## ordered VSSe0.5Te0.5, isolated sheet
PET-OMat-S (machine-learned potential) results
E_f: -0.70 eV per atom